1. α-quartz SiO2(0001) surface with 9.7 geminal silanols/nm², band of the bend of OH bonded to Si (the higher in wavenumber of 2 such; 3 modes per cell) at the reacting site after the step O-H* + HfCl4 → O-HfCl3* + HCl, cell covering 1.4 square nanometres: r2SCAN+rVV10 (remark: such values missed their lab check in r2SCAN+rVV10; the product may have lower forms) intensity-weighted harmonic frequency ΣI_iω_i/ΣI_i 1049 cm^-1, harmonic frequency ω of the deuterated analog (D for H) 768 cm^-1